TaO(AsO4) [P21/c, monoclinic]
functional: r2SCAN meta-GGA
magnetic moment: 0.0 μB/atom

Al7TiMo8O24 [Pm, monoclinic]
functional: r²SCAN+U
remark: the magnetic order is undecided
magnetic moment: 0.0 μB/atom

Al2Cr4O9 [P-3c1, trigonal]
functional: HSE06 hybrid DFT
magnetic moment: 0.0 μB/atom

Hf5C3N2 [R-3m, rhombohedral]
functional: r2SCAN meta-GGA
magnetic moment: 0.0 μB/atom

boron monoselenide [R-3m, rhombohedral]
functional: HSE06+D3
magnetic moment: 0.0 μB/atom

strontium pyroantimonate [Fd-3m, cubic]
functional: r2SCAN meta-GGA
magnetic moment: 0.0 μB/atom

Li2LaBiTe [R-3m, rhombohedral]
functional: r²SCAN+D4
magnetic moment: 0.0 μB/atom

TiAlGe [P4/nmm, tetragonal]
functional: r2SCAN meta-GGA
magnetic moment: 0.0 μB/atom

AgCuO2 [C2/m, monoclinic]
functional: r²SCAN+U+rVV10
magnetic moment: 0.0 μB/atom

Tl2Ce4O11 [P21/c, monoclinic]
functional: r2SCAN meta-GGA
magnetic moment: 0.0 μB/atom

Ta2RuPtAlSb [R3m]
functional: r2SCAN meta-GGA
magnetic moment: 0.0 μB/atom

Ag2CdSnTe2Se2 [Fmm2]
functional: r²SCAN+rVV10
magnetic moment: 0.0 μB/atom

Hf2TiSn2C2 [R-3m, rhombohedral]
functional: r2SCAN meta-GGA
magnetic moment: 0.0 μB/atom

zinc nitride [P63mc, hexagonal]
functional: r2SCAN meta-GGA
magnetic moment: 0.0 μB/atom

CsSc2OTe2 [P4/mmm]
functional: DFT (PBEsol)
magnetic moment: 0.0 μB/atom

beta′-molybdenum trioxide [P21/c, monoclinic]
functional: r2SCAN meta-GGA
magnetic moment: 0.0 μB/atom